Q: What does r2SCAN give for an O atom (bonded to 1 In, 1 Ga and 2 Zn; 2.95 Å from the defect) at interstitial H (charge -1; as H on metal; nearest metals Ga at 1.7 Å, Zn at 1.8 Å, Ga at 3.1 Å, In at 3.4 Å and In at 3.5 Å) in reduced-density amorphous InGaZnO4 (ρ = 4.75 g cm⁻³) (remark: such values missed their lab check; a learned potential made the glass; usually not the lowest form at this charge)?
A: The ¹⁷O quadrupolar coupling constant C_Q is 2.64 MHz and the EFG asymmetry parameter η is 0.66.